DFT results

crystal, symmetry, method, calculated band gap [eV]
Co2Cu4SiGeO10, "Cm, no. 8", MS-PBEl, 0.00